{"compound": "(001) surface of SnF4", "system": "ligand transfer F* + AlCl2(CH3) → Cl* + AlFCl(CH3), which hands Cl to a top Sn atom (originally bonded to 6 F), 1.65 nm² cell", "method": "r2SCAN+rVV10", "Cl-Sn separation at the saddle point (bond formed in the reaction) [Å]": 2.32, "Al-F separation at the saddle point (bond formed in the reaction) [Å]": 2.32, "Al-Cl separation at the saddle point (bond broken in the reaction) [Å]": 2.64, "F-Sn separation at the saddle point (bond broken in the reaction) [Å]": 2.32, "lower limit of the imaginary vibrational frequency at the transition state [1/cm]": 144}